Simulation summary

* tetragonal BaMg4Sn2Si (No. 123): LDA DOS within ~0.2 eV of EF 0.240 states/eV per atom
* Sc3Pd2Ag (P4/mmm): r2SCAN DOS within ~0.2 eV of EF 0.663 states/eV per atom
* rock-salt zirconium carbide (No. 225), +3% (110) biaxial strain: WC DOS within ~0.2 eV of EF 0.159 states/eV per atom, avg. Fermi velocity vF 5.475 10⁵ m/s
* TaAu5 (C2/m), at 9 GPa: LDA DOS within ~0.2 eV of EF 0.430 states/eV per atom